Computed values

Compound  Case  Method  Remark  ¹¹⁵In quadrupole coupling C_Q (eQV_zz/h) [MHz]  Asymmetry parameter of the nuclear quadrupole interaction
amorphous indium zinc oxide with an atomic In:Zn ratio of 5:1  In atom (bonded to 4 O at 2.04 to 2.17 Å), defect-free, melt-quenched sample 4  DFT (r2SCAN)  such values missed their lab check, which had only other elements; a learned potential made the glass  -311  0.34
amorphous indium gallium zinc oxide with an atomic ratio of In:Ga:Zn = 2:3:1  In atom (bonded to 5 O at 2.07 to 2.18 Å), defect-free, melt-quenched sample 7  DFT (r2SCAN)  such values missed their lab check, which had only other elements; a learned potential made the glass  -130  0.75